First-principles data

CaAg2Se4 in I41/a, at 1 GPa by DFT-PBEsol -> theoretical energy band gap 0.0 eV
UNi2In in Fm-3m, +3.6% biaxial strain in the (001) plane, other dimensions held by DFT-HSE06 -> theoretical energy band gap 0.0 eV; vs experiment: unstrained UNi2In (MnCu2Al type, Fm-3m): band gap = 0 eV (a metal, no gap)
Ti3Ru2Pt intermetallic in P4/mmm, no. 123 by OFR2 -> theoretical energy band gap 0.0 eV
Rb2GeH5F in I4mm, no. 107 by DFT-PBEsol -> theoretical energy band gap 1.6 eV
Ti4S5Te3 in Pm, no. 6 by HSE06+D3(BJ) -> theoretical energy band gap 0.0 eV
palladium platinum silicide PdPtSi2 in Pmc21, no. 26 by DFT-HSE06 -> theoretical energy band gap 0.0 eV
Nb4RhCu intermetallic in Cmmm, no. 65 by DFT (LDA) -> theoretical energy band gap 0.0 eV
Pb2CGe in R3m, no. 160 by AM05 -> theoretical energy band gap 0.0 eV
C14H12N2O4 in P-1, no. 2 by HSEsol -> theoretical energy band gap 4.0 eV
C14H4S12 in P-1, no. 2, +2.4% biaxial strain parallel to (010), zero out-of-plane strain by HSE06+D3(BJ) -> theoretical energy band gap 2.0 eV
Ti8Ni intermetallic in I4/mmm, no. 139 by DFT (LDA) -> theoretical energy band gap 0.0 eV
HfScIr2 intermetallic in P42/mmc, no. 131, +3.6% strain along [100], no Poisson relaxation by DFT-HSE06 -> theoretical energy band gap 0.0 eV
hafnium zirconium platinum sulfide HfZrPtS6 in Cm, no. 8 by DFT-HSE06 -> theoretical energy band gap 1.9 eV
Pb2NbIrO6 in Fm-3m by HLE17 -> theoretical energy band gap 1.5 eV
francium nickel hydride Fr2NiH4 in I4/mmm, no. 139 by DD-RSH-CAM -> theoretical energy band gap 4.9 eV
ZrTiSe2S2 in P2/m, no. 10 by HSE06+D3 -> theoretical energy band gap 0.7 eV
Ag2AuSb4 in C2/m, -1% biaxial strain in the (001) plane by DFT-HSE06 -> theoretical energy band gap 0.0 eV
Mo4Ru6CoNi intermetallic in Cm, no. 8, uniaxially strained by +1.5% along [001] by DFT-HSE06 -> theoretical energy band gap 0.0 eV
orthorhombic strontium molybdenum trioxide, +4.5% shear deformation between [100] and [001] by DFT-HSE06 -> theoretical energy band gap 0.0 eV
Sc2AsSb in P63/mmc, no. 194 by DFT-HSE06 -> theoretical energy band gap 0.0 eV
Cd2Zn3Te2O3 in P1, no. 1 by r2SCAN+D3(BJ)-ATM -> theoretical energy band gap 0.5 eV
Bi4SSeTe4 in Cm, no. 8 by evGW0@PBEsol -> theoretical energy band gap 1.0 eV
Ca2Au5Al2 intermetallic in P4/mmm, no. 123, +1% biaxial strain parallel to (100), zero out-of-plane strain by MS2 -> theoretical energy band gap 0.0 eV
MgLa2 in I4/mmm by optB86b-vdW -> theoretical energy band gap 0.0 eV
SrNiIn in Pnma by DFT-PBEsol -> theoretical energy band gap 0.0 eV
strontium diiodide in R-3m, no. 166 by HSE06+D3 -> theoretical energy band gap 4.8 eV
WPt6Sn intermetallic in P4/mmm, no. 123 by rSCAN -> theoretical energy band gap 0.0 eV
indium manganese nickel selenide InMn4NiSe8 in F-43m, no. 216 by DFT-HSE06 (remark: doubtful) -> theoretical energy band gap 0.0 eV
Co2Pt3Ni2 intermetallic in I4mm, no. 107, uniaxially strained by +1.2% along [110] by PBEsol+DMFT -> theoretical energy band gap 0.0 eV
manganese niobium boride Mn2NbB4 in Immm, no. 71 by DFT (LDA) -> theoretical energy band gap 0.0 eV
cadmium gallium oxide CdGa4O7 in C2/c, no. 15 by DFT (LDA) -> theoretical energy band gap 1.9 eV
In5Br4I in C2/m, no. 12, +2.4% shear deformation between [001] and [010] by DFT-PBEsol -> theoretical energy band gap 0.7 eV